{"compound": "α-PbO2-type TiO2 with 1 Zn for Ti and 1 W for Ti in 16 formula units", "system": "lowest arrangement found, stress-free, space group P1", "method": "r2SCAN+rVV10", "remark": "not checked against measurements; the α-PbO2-type cell's phonons weren't tested", "shortest lattice parameter [angstrom]": 4.547, "length of the intermediate cell axis [angstrom]": 4.904, "length of the longest cell axis [angstrom]": 5.525, "V_cell/Z [Å^3]": 30.80, "maximum deviation of the atoms from their ideal crystallographic positions [angstrom]": 0.13}
{"compound": "TiO₂ (α-PbO₂ prototype, 16 f.u.) with 1 Y-for-Ti and 1 P-for-Ti substitutions", "system": "most stable arrangement identified, P1 cell fully relaxed at 0 GPa", "method": "r2SCAN+rVV10", "remark": "not checked against measurements; the α-PbO2-type cell is partly reconstructed; the α-PbO2-type cell's phonons weren't tested", "shortest lattice parameter [angstrom]": 4.570, "length of the intermediate cell axis [angstrom]": 4.887, "length of the longest cell axis [angstrom]": 5.563, "V_cell/Z [Å^3]": 31.06, "maximum deviation of the atoms from their ideal crystallographic positions [angstrom]": 0.75}